Computed values

Calculations on the reaction Ge-H* + Si3H8 → Ge-SiH2(SiH3)* + SiH4 on dimerized (100) face of Si0.5Ge0.5 (2×1 reconstruction, every dimer atom singly H-terminated) (1.22 nm² supercell) with r2SCAN+rVV10 (remark: one random arrangement of the alloy) yield a Si–Ge bond length of the newly formed bond in the product of 2.39 Å.